NH4La(C2O4)2 in P21/c by r2SCAN+rVV10 -> mean atoms-in-molecules (AIM) basin volume for N 15.3 Å^3, mean atoms-in-molecules (AIM) basin volume for H 2.6 Å^3, mean atoms-in-molecules (AIM) basin volume for La 17.4 Å^3, mean atoms-in-molecules (AIM) basin volume for C 5.0 Å^3, mean atoms-in-molecules (AIM) basin volume for O 15.6 Å^3